Simulation summary

| compound | space group | system | method | remark | result |
|---|---|---|---|---|---|
| antipolar Pbca phase of Hf0.5Zr0.5O2 with Al substituted on 6.25% of the cation sites and 1.56% of the O sites vacant for charge compensation | - | fully relaxed, single Hf15Zr15Al2O63 SQS | PBEsol | not checked against measurements | energy relative to the polar orthorhombic Pca2_1 phase 0.6 meV per formula unit |
| sinoite (Si2N2O) | - | O(N) center, charge -2, spin 1/2, about C1 symmetry, nucleus: Si with 2 O at 1.66 to 1.78 Å and 2 N at 1.80 to 1.82 Å, with the most spin | DD-PBE0 on HSE06 geometries | this charge is never the stable one | site spin magnetisation (Voronoi-cell integration) 0.279 electrons |
| flake-C13 adsorbed on Rh(211) | - | flake-C13: three fused rings of six bare carbon atoms, around one that they share | r2SCAN+rVV10//rev-vdW-DF2 | the same calculation in rev-vdW-DF2 missed its lab check; the slab's lower magnetic state isn't used | formation energy referenced to gas-phase CH4 and H2 22.15 eV |
| gas-phase reaction SnMe3Cl → SnMe2Cl + Me | - | - | PBE0-D3(BJ) | - | reaction enthalpy for bond cleavage at 298 K 281.3 kJ/mol; entropy change of the reaction at 298 K and 1 bar 164 J/(mol K) |
| OH-functionalized (0001) surface of 4H-SiC (one Si–OH bond per top Si atom) | - | etch step (*C)3Si(OH) + HF(g) + H2O(g) → (*C)3SiF + H2O(g) + H2O(g) (HF replacing OH, with H2O as the proton's relay), 0.98 nm² surface cell | RPBE//r2SCAN+rVV10 | r2SCAN+rVV10 missed its lab check on barriers; on the hexagonally stacked one of this polytype's two terraces | activation energy from the adsorbed state 2.26 eV; ΔE_TS vs. isolated reactants 1.88 eV; reverse barrier height measured from the adsorbed product state 2.53 eV |
| perovskite SrTiO3 with 1 Mg for Ti and 2 La for Sr in 8 formula units | - | lowest arrangement found, stress-free, space group P1, pseudocubic axes a ≤ b ≤ c | LDA | not checked against measurements; functionals disagree on how polar it is; omits the quantum motion that keeps real SrTiO3 non-polar; includes local shifts around the defects | average polar displacement of Ti along a 0.010 angstrom; avg. Ti polar shift ∥ b 0.021 angstrom; mean Ti polar displacement along the c axis 0.023 angstrom |
| the gas-phase dissociative ionization e⁻ + InMe(nBu) → InMe⁺ + nBu + 2 e⁻ | - | - | PBE0-D3(BJ)//ωB97X-D3(BJ) | not checked against measurements | thermochemical reaction threshold ΔE(0 K) 8.21 eV |
| amorphous HfO2 with 6.7 OH per nm² | - | reaction PH3 → PH2* + H*, 1.19 nm² cell | r2SCAN+rVV10 | one patch of a glass that a learned potential made; other bonds change too | Bader charge on the reacting Hf atom in the transition state 2.65 e; Bader charge on the reacting O atom in the transition state -1.40 e; Bader charge on the reacting P atom in the transition state 1.60 e; Bader charge on the reacting H atom in the transition state -0.52 e |
| hydroxylated monoclinic ZrO2(-111) with 4.5 bridging OH/nm² | - | reaction O-H* + BCl3 → O-BCl2* + HCl (first ligand exchange), 1.33 nm² surface cell | RPBE//r2SCAN+rVV10 | not checked against measurements; other bonds change too | reaction energy from separated reactants to separated products -1.38 eV; reaction energy excluding product desorption (separated reactants to adsorbed products) -1.56 eV; E_des of the gaseous product 0.18 eV |
| gas-phase reaction AlH(CH3)2 → Al(CH3) + CH4 | - | - | transition-state theory on ωB97M-V//PBE0-D3(BJ) with Lindemann falloff | this method missed its lab check on main-group rates | log10 of the pressure-dependent rate constant in s⁻¹ at 300 °C and 100 Pa of N2 -15.5 |
| WI4 adsorbed on Si-terminated tetragonal WSi2(112) | - | - | rev-vdW-DF2 | the surface itself rearranges; some starts fell apart, so it may be short-lived | adsorption-induced change in zero-point energy 0.01 eV; sum of net atomic Bader charges over the adsorbate -0.80 e; ΔΦ_ads at an area of 1.24 nm² per adsorbate 0.12 eV; highest harmonic wavenumber of the adsorbate 166 cm^-1 |
| bare Cu(110) | - | etch step NF3(g) → F (on 2 Cu) + NF2 (on 2 Cu) (NF3 breaking its N-F bond), 1.08 nm² cell | rev-vdW-DF2//r2SCAN+rVV10 | not checked against measurements | binding energy of the reactant on the surface before reaction (negative if bound) -0.17 eV; reaction energy relative to the separated reactants -2.36 eV |
| bond scission in SiH2Br2* yielding SiHBr2* + H* on hexagonal MoSi2(10-11) terminated by Si atoms | - | - | harmonic transition-state theory on optB88-vdW//rev-vdW-DF2 | the same calculation in rev-vdW-DF2 missed its lab check on barriers; the saddle is mainly another motion than the bond's breaking; further bonds break past the saddle | log10(k_f/s⁻¹) at 200 °C 9.5; log10(k_f/s⁻¹) at 300 °C 9.9; log10(k_f/s⁻¹) at 400 °C 10.2; log10 of the reactive sticking coefficient at 300 °C -1.7 |
| a-Si3N4 with 4.3 NH2/nm² and 4.3 NH/nm² | - | reaction N-H* + SiCl4 → N-SiCl3* + HCl, in-plane cell area 1.16 nm², pressure of the gas 10 Pa | transition-state theory on optB88-vdW//r2SCAN+rVV10 | r2SCAN+rVV10 missed its lab check on sticking probabilities; includes a surface proton's move; its edge-sharing tetrahedra may be unusually reactive; one patch of a glass that a learned potential made; the slab has a lower form | Arrhenius E_a of the reaction from the adsorbed state at 250 °C 0.62 eV; base-10 logarithm of the unimolecular rate constant from the adsorbed state in s⁻¹ at 250 °C 7.0 |
| TaMoN | P4/nmm | r2SCAN structure | r2SCAN + SOC + Boltzmann transport with a constant relaxation time | the same calculation in r2SCAN missed its lab check on Hall coefficients for a constant mean free path; the lattice has imaginary phonons at 295 K in one or more functionals; so anisotropic that a polycrystal's value can lie far from the mean | 295 K ordinary Hall coeff. (low field, B along a, − for electrons, + for holes) -0.262 ×10⁻¹⁰ m³/C; ordinary Hall resistivity per unit field ρ_H/B at 295 K for weak B along c (negative for electron-like conduction) -0.956 ×10⁻¹⁰ m³/C; direction-averaged ordinary low-field Hall coefficient R_H at 295 K (negative for electrons) -0.493 ×10⁻¹⁰ m³/C |
| gaseous Ru(CO)(PH3) | - | name: carbonyl(phosphine)ruthenium | ωB97M-V//ωB97X-D3(BJ) | - | Ru 4d character of the added electron's orbital in the geometry-optimised anion 50 %; Ru 5s character of the added electron's orbital in the geometry-optimised anion 43 %; RMS radius of the excess-electron orbital in the relaxed anion 1.9 angstrom |
| reaction of adsorbed Hf(NH2)I4 to give adsorbed Hf(HI)(NH)I3 on a slab of HfN(100) terminated by Hf/N | - | - | harmonic transition-state theory on optB88-vdW//rev-vdW-DF2 | the same calculation in rev-vdW-DF2 missed its lab check on barriers; the program warned about an electronic state | log10(k_f/s⁻¹) at 200 °C -1.2; log10(k_f/s⁻¹) at 300 °C 1.5; log10(k_f/s⁻¹) at 400 °C 3.4; log10 k_b(300 °C) in s⁻¹, backward reaction 11.7 |
| near-interface O vacancy in interface model 2 of SiO2 on Si(001) | - | 1.4 Å into the Si from interface 1, total charge +1, reaction: Si-H-Si → Si-Si + H on a nearby anion | r2SCAN + harmonic transition-state theory | one path at one site in one model; only H's modes are counted; no tunnelling; not checked against measurements | forward kinetic isotope effect, k_H/k_D, at 125 °C 1.9; forward kinetic isotope effect, k_H/k_D, at 400 °C 1.6; ratio of reverse rate constants for H and D, k_r(H)/k_r(D), at 125 °C 5.4; ratio of reverse rate constants for H and D, k_r(H)/k_r(D), at 400 °C 2.8 |
| amorphous In-Ga-Zn-O (In:Ga:Zn = 3:2:1) | - | In atom (neighbours O at 2.10, 2.15, 2.16, 2.21, 2.24 and 2.28 Å; nearest metal Ga at 2.99 Å; 3.65 Å from the defect) at an O vacancy (charge +1; the missing O was bonded to 1 In, 1 Ga and 1 Zn; nearest metals Zn at 2.1 Å, In at 2.4 Å, Ga at 2.4 Å, Ga at 2.6 Å and Zn at 3.2 Å) | r2SCAN | a learned potential made the glass; this form is never the stable one in HSE06 | s-projected atomic spin population (PAW sphere) 0.002 electrons; p-orbital spin population in the atom's PAW sphere 0.001 electrons; atomic d spin population ρ_d within the PAW radius 0.000 electrons |
| Si-I | - | In(Si)–Si(i) pair, ground-state configuration in each charge state | HSE06 | - | formation energy change ΔE_form of the defect in charge state 0 for a -1.5% hydrostatic change in cell volume 185 meV; formation energy change ΔE_form of the defect in charge state 0 for a +1.5% hydrostatic change in cell volume -184 meV; formation enthalpy change of the defect in charge state 0 with uniaxial loading along [110] to -1% strain, preferred orientation 32 meV |
| non-crystalline SiO2 carrying 4.1 Si-CH3 moieties per nm² | - | etch step (*O)3Si(CH3) + HCl(g) → (*O)3SiCl + CH4(g) (HCl replacing CH3), Si site with initial Si-O bond lengths of 1.62, 1.64 and 1.67 Å and Si-C of 1.85 Å, cleavage of the 1.85 Å bond, 1.45 nm² surface cell | RPBE//r2SCAN+rVV10 | r2SCAN+rVV10 missed its lab check on barriers; may include the release of crowding strain; one patch of a glass that a learned potential made; one site of one small amorphous model | activation energy from the adsorbed state 2.05 eV; ΔE_TS vs. isolated reactants 2.02 eV; reverse barrier height measured from the adsorbed product state 2.95 eV |
| gas-phase dissociation TaCl3(OtBu)⁺ → TaCl2(OtBu)⁺ + Cl | - | - | ωB97M-V//ωB97X-D3(BJ) | not checked against measurements | reaction energy for dissociation at 0 K 4.72 eV |
| InP | F-43m | stretched along [111], otherwise unconstrained | r2SCAN | - | lowest vibrational frequency of a small supercell strained 15% in tension (rigid translations removed, imaginary shown as negative) 1.54 THz |
| Al0.75Sc0.25N:Mg (layered hexagonal, planarity enforced, Mg = 12.5% of cations, compensating V_N = 4.17% of N sites) | - | fully relaxed, single Al30Sc12Mg6N46 SQS | r2SCAN+rVV10 | - | V per cation 21.81 Å³; c/a 1.245 |
| InRhY | P-62m | r2SCAN-relaxed structure | r2SCAN + SOC + Boltzmann transport with a constant relaxation time | the same calculation in r2SCAN missed its lab check on Hall coefficients for a constant mean free path; so anisotropic that a polycrystal's value can lie far from the mean | 295 K ordinary Hall coeff. (low field, B along a, − for electrons, + for holes) -0.768 ×10⁻¹⁰ m³/C; ordinary Hall resistivity per unit field ρ_H/B at 295 K for weak B along c (negative for electron-like conduction) -8.91 ×10⁻¹⁰ m³/C; direction-averaged ordinary low-field Hall coefficient R_H at 295 K (negative for electrons) -3.48 ×10⁻¹⁰ m³/C |
| hexagonal GaN | - | Ta(Ga) center, charge +2, atom: Ga with 4 N at 1.92 to 2.03 Å, 3.3 Å from the defect | PBEsol ΔSCF on r2SCAN geometries | such values missed their lab check, which had only other elements | Ga 2p binding energy shift with respect to the pristine bulk 0.92 eV |
| solid Zn(tmeda)Cl2 | - | molecular solid, P21/c, 4 f.u. per primitive cell | rev-vdW-DF2 | - | ρ_calc 1.554 g/cm3; unit-cell length along the unique axis 13.137 angstrom; lowest zone-center optical phonon frequency 23 cm^-1 |
| H loss from cyclo[CH2CH2CH2CH2CH]* to the surface, giving cyclo[CH2CH2CH2CHCH]* + H*, on Ru(0001) | - | - | rev-vdW-DF2 | - | carbon-hydrogen distance in the activated complex (bond being broken) 1.44 angstrom; abs(ν_imag) at the TS, rigid slab 728 cm^-1; total net Bader charge of the adsorbed species in the TS geometry -0.18 e; ZPE(TS) − ZPE(reactant state) -0.10 eV |
| gas-phase dissociative ionization e⁻ + SnF4(NMe3) → SnF4 + NMe3⁺ + 2 e⁻ | - | - | B2GP-PLYP-D3(BJ)//ωB97X-D3(BJ) | not checked against measurements | thermochemical reaction threshold ΔE(0 K) 9.24 eV |
| previously adsorbate-free (110) face of rutile-structure SnO2 in which 2 chlorine atoms take the place of each of 0.8 oxygen atoms per nm² | - | reaction O(surface) + Cl2(g) → 2 Cl(surface) + 1/2 O2(g), 1.29 nm² surface cell | RPBE//r2SCAN+rVV10 | not checked against measurements; sensitive to the slab's thickness | mean differential reaction energy over the range from zero to this coverage -0.81 eV |
| GaInZnO4 | R3m | Li(Zn) center | r2SCAN | this charge state isn't settled | Bader charge of the Li atom in charge state +2 0.89 e; Bader charge of the Li atom in charge state -1 0.90 e |
| wurtzite-structure AlN with 16.7% of its cation sites occupied by Y | - | (0001) epitaxial film, 0% biaxial strain, alloy modeled by one Al40Y8N48 SQS | r2SCAN+rVV10 | this method missed its lab check | kt2 (electromechanical coupling) 9.9 % |